HSE06 run on BaLi4P2 [R-3m, #166] finished: atomic volume = 18.9 Å³ per atom